First-principles data

compound, case, theory, "Δz(SiCl, t = 9.69 fs) [Å]", "Δz(SiCl, t = 20.19 fs) [Å]", "Δz(SiCl, t = 33.98 fs) [Å]", "Δz(SiCl, t = 49.37 fs) [Å]", "Δz(SiCl, t = 69.17 fs) [Å]", "Δz(SiCl, t = 93.37 fs) [Å]"
H-terminated Si(111) (initially one H per surface Si) with 2.6 H atoms per nm² replaced by Cl, "recoil ejection of SiCl from the surface, single 9.603 eV recoil event, entire SiCl fragment knocked perpendicularly away from the surface, initially held by 3 Si–Si bonds with its Si atom 2.08 Å lower than the highest atom, lateral cell area 1.15 nm², 0 K", r2SCAN molecular dynamics, 0.51, 1.02, 1.56, 2.05, 2.55, 3.02